Q: What does hybrid DFT (HSE06) give for Cu3PS4 (space group I-42m)?
A: The computed minimum direct energy gap is 2.29 eV.